According to LAK, Ta2O5 [Cm] (+2.25% shear strain between [001] and [010]) has an orientationally averaged effective hole mass (harmonic average) of 2.326 m0. According to GGA-PBE, rock-salt europium(II) sulfide [Fm-3m, #225] (+1.6% uniaxial deformation along [111]) has a theoretical energy gap of 0.0 eV. Experimentally, unstrained EuS (Fm-3m) has a band gap of 1.65 eV (bulk). According to PBE+D3(BJ), WSnS4 [Pmma] (-0.5% uniaxial strain along [010]) has a length of lattice vector a of 11.16 Å, a b lattice parameter of 3.335 Å, a lattice constant c of 6.430 Å, a ρ_calc of 5.978 g/cm^3, a ⟨dNN⟩ of 2.441 Å and a shortest S nearest-neighbour distance of 2.364 Å. According to GGA-PBE, orthorhombic intermetallic Nb₄Mn₅Fe₃ [Amm2, #38] has a formation enthalpy of -0.1 eV/atom. At the HSEsol level, trigonal manganese iron selenide MnFe₅Se₆ [P-3m1, #164] ((0001) biaxial strain, ε = +2.4%) shows a theoretical energy gap of 0.0 eV. According to GGA-PBE, tetragonal intermetallic MgAuBi [P4/nmm, #129] has an electronic density of states near the Fermi level (within about 0.2 eV) of 0.246 states/eV per atom. At the Stillinger-Weber (force field) level, rhombohedral ordered Cd₀.₄Zn₀.₆S₀.₈Se₀.₂ [R3m, #160] (ε_biax = -3.6% in the (0001) plane, all other strains zero) shows an elastic strain energy of 34.39 meV/atom and a direction-averaged in-plane stress σip (positive for tension) of -7.259 GPa. According to PBE+rVV10L, cubic intermetallic HfRuCoNi [F-43m, #216] (in the TiRuCoNi lattice) has a net magnetic moment μ of 0.6 μB per atom.